Computed values

Formula & Symmetry & Functional & abs(m_spin) on Gd (SOC) [μ_B] \\
\hline
GdNa2O4Tl & No. 69 & r2SCAN & 6.80 \\